We ran rev-vdW-DF2 on the band of the rock of SiH3 bonded to Ge (4 modes per cell) at the reacting site after the step Si2H6(g) → SiH3* + SiH3* (at the two atoms of one dimer (bare Ge and bare Ge)) on Ge(001)-(2×1) surface terminated with hydrogen except at the reaction site (A$_{cell}$ = 2.6 nm²) (remark: not checked against measurements; the product may have lower forms) and found that its IR intensity per cell from the dynamic dipole normal to the surface is 0.7 km/mol. We ran r2SCAN+rVV10 on the band of the C-C stretch of CH bonded to two C and Ru (mixed with the bend of CH bonded to two C and Ru; the highest in wavenumber of 4 such; one mode per cell) at the reacting site after the step C5H5* → C5H4* + H* (earlier: Cp is adsorbed alone) on Ru(0001) with no preadsorbed species (A$_{cell}$ = 1.0 nm²) (remark: not checked against measurements; the product may have lower forms) and found that its IR intensity per cell from the dynamic dipole normal to the surface is 0.0 km/mol.